DFT results

FeP [Cmcm] by DFT-r2SCAN → DOS within ~0.2 eV of E_F 0.576 states/eV per atom, mean Fermi velocity ⟨v_F⟩ 3.587 10⁵ m/s